Computed values

* Fe$_{2}$Hf$_{2}$Ta$_{2}$O$_{11}$ (space group P$\bar{1}$): PBE net magnetic moment μ 0.00 Bohr magnetons per atom
* CaVSbO$_{6}$ (space group P3): r2SCAN net magnetic moment μ 0.00 Bohr magnetons per atom
* Ag2MnSnSe4 (space group Pmn21): r2SCAN+rVV10 net magnetic moment μ 0.00 Bohr magnetons per atom
* Nb$_{2}$CAs MAX phase: PBE net magnetic moment μ 0.00 Bohr magnetons per atom
* U$_{3}$Fe$_{4}$Ge$_{4}$ (space group Immm): r2SCAN net magnetic moment μ 0.21 Bohr magnetons per atom
* Be$_{3}$OF$_{4}$ (space group P2/m): r2SCAN net magnetic moment μ 0.00 Bohr magnetons per atom
* Th$_{3}$Mn$_{2}$Fe$_{5}$Co$_{2}$ (space group C2/m): r2SCAN net magnetic moment μ 0.00 Bohr magnetons per atom
* RhSiB (space group F$\bar{4}$3m): r2SCAN net magnetic moment μ 0.00 Bohr magnetons per atom
* ScFe$_{2}$Si$_{2}$ (space group Pbcm): PBEsol net magnetic moment μ 0.00 Bohr magnetons per atom
* ordered ZrBr$_{0.5}$Cl$_{0.5}$ (space group P3m1): rev-vdW-DF2 net magnetic moment μ 0.00 Bohr magnetons per atom
* CsPd$_{2}$F$_{5}$ (space group Imma): r2SCAN net magnetic moment μ 0.00 Bohr magnetons per atom
* MnThTa$_{2}$O$_{6}$ (space group Imm2): r2SCAN+U net magnetic moment μ 0.00 Bohr magnetons per atom